Calculated properties

Cl$_3$Cu$_2$Rb (Cmcm, no. 63) | r²SCAN+rVV10 | theoretical bandgap energy: 2.28 eV